At the r²SCAN level, IrAs3 [Im-3] shows a max. polar LO freq. of 289 cm-1.
According to r²SCAN+U and PBEsol+U, hexagonal thulium orthoferrite [P6<sub>3</sub>cm, no. 185] has a max. polar LO freq. of 687 cm-1.
At the r²SCAN level, samarium tantalate [P2/c, no. 13] shows a max. polar LO freq. of 829 cm-1.
At the r²SCAN level, ordered RuSe<sub>0.5</sub>S<sub>1.5</sub> [P2<sub>1</sub>, no. 4] shows a max. polar LO freq. of 413 cm-1.
At the r²SCAN level, Cu<sub>2</sub>Ga<sub>2</sub>Se<sub>3</sub>Te [C2, no. 5] shows a max. polar LO freq. of 253 cm-1.
According to r²SCAN, kononovite (FMgNaO<sub>4</sub>S) has a max. polar LO freq. of 1213 cm-1.
According to r²SCAN and r²SCAN+rVV10, SbScTe<sub>3</sub> [Pnma, no. 62] has a max. polar LO freq. of 258 cm-1.
At the r²SCAN level, zinc titanium nitride [P3m1, no. 156] shows a max. polar LO freq. of 742 cm-1.
At the r²SCAN level, alumina [C2/m, no. 12] shows a max. polar LO freq. of 950 cm-1.
At the r²SCAN and r²SCAN+rVV10 level, CaSe<sub>4</sub>Y<sub>2</sub> [Imma, no. 74] shows a max. polar LO freq. of 264 cm-1.
According to r²SCAN, OSb<sub>2</sub>Sr<sub>2</sub>Zn<sub>2</sub> [P6<sub>3</sub>/mmc, no. 194] has a max. polar LO freq. of 560 cm-1.
According to r²SCAN+U and HSE06, Cr<sub>2</sub>O<sub>8</sub>SnTe [Cmmm, no. 65] has a max. polar LO freq. of 800 cm-1.
According to r²SCAN, MgSe<sub>2</sub>Zr [P6<sub>3</sub>/mmc, no. 194] has a max. polar LO freq. of 346 cm-1.
At the r²SCAN+rVV10 and HSE06 level, silver(II) triflate [P-1, no. 2] shows a max. polar LO freq. of 1317 cm-1.
According to r²SCAN and HSE06, Li2EuGeS4 [I-42m] has a max. polar LO freq. of 452 cm-1.
According to r²SCAN, Ag<sub>2</sub>GeMgS<sub>4</sub> [Pmn2<sub>1</sub>, no. 31] has a max. polar LO freq. of 417 cm-1.
According to r²SCAN, sodalite-type Be<sub>3</sub>ClLi<sub>4</sub>O<sub>12</sub>P<sub>3</sub> has a max. polar LO freq. of 1157 cm-1.
According to r²SCAN and r²SCAN+rVV10, GeO<sub>4</sub>Pd [C2/m, no. 12] has a max. polar LO freq. of 678 cm-1.
At the r²SCAN and r²SCAN+rVV10 level, Cd<sub>2</sub>MgSe<sub>3</sub> [Imm2, no. 44] shows a max. polar LO freq. of 308 cm-1.
At the r²SCAN level, O<sub>6</sub>SnWZn [P-31c, no. 163] shows a max. polar LO freq. of 792 cm-1.
At the r²SCAN+U and HSE06 level, potassium hexachloromanganate(IV) [Fm-3m, no. 225] shows a max. polar LO freq. of 373 cm-1.
At the r²SCAN level, double perovskite Cs2NaScF6 shows a max. polar LO freq. of 514 cm-1.
According to r²SCAN, Na2Li(NH2)3 [P42/m] has a max. polar LO freq. of 3499 cm-1.
At the r²SCAN and HSE06 level, Gd3AuO6 [P-1] shows a max. polar LO freq. of 675 cm-1.